Ga6AlInAs6Sb2 in Pm by HSE06 (remark: doubtful: it includes the strain energy of another functional's geometry) → Ga₃AlAs₃Sb–Ga₃InAs₃Sb mixing energy (R3m endmembers as reference) -2.010 meV/atom